First-principles data

F on O's site in amorphous Ga-Zn oxide (Ga:Zn = 1:5), at an O site originally bonded to Zn at 1.82 Å, Zn at 2.05 Å, Zn at 2.12 Å, Zn at 2.18 Å / HISS (remark: a learned potential made the glass; not checked against measurements; one site in one model) / reaction energy of filling the O vacancy (negative if favourable) (from ½F2, charge 0 when empty and +1 when filled, Fermi level at the conduction band minimum): -4.40 eV
F_O in amorphous In-Zn oxide (In:Zn = 1:3), at an O site originally bonded to Zn at 1.99 Å, Zn at 2.02 Å, In at 2.13 Å, In at 2.30 Å / HSE06 (relaxed in HSE06) (remark: a learned potential made the glass; not checked against measurements; one site in one model; includes a lasting rearrangement of the glass) / reaction energy of filling the O vacancy (negative if favourable) (from ½F2, charge 0 when empty and +1 when filled, Fermi level at the conduction band minimum): -4.68 eV / reaction energy of filling the O vacancy (negative if favourable) (from ½F2, charge +2 when empty and +1 when filled, Fermi level at the conduction band minimum): -4.44 eV
O-site Cl dopant in amorphous InGaZnO (In/Ga/Zn = 4/1/1), at an O site originally bonded to Ga at 2.00 Å, Zn at 2.07 Å, In at 2.27 Å, In at 2.30 Å / HSE06 (relaxed in HSE06) (remark: a learned potential made the glass; not checked against measurements; one site in one model) / reaction energy of filling the O vacancy (negative if favourable) (from ½Cl2, charge +2 when empty and +1 when filled, Fermi level at the conduction band minimum): -1.16 eV
O-site Cl dopant in amorphous InGaZnO (In/Ga/Zn = 10/1/1), mean over sites / DD-PBE0 (remark: a learned potential made the glass; not checked against measurements; the sites that gave a value needn't be typical) / reaction energy of filling the O vacancy (negative if favourable) (from ½Cl2, charge 0 when empty and +1 when filled, Fermi level at the conduction band minimum): -1.64 eV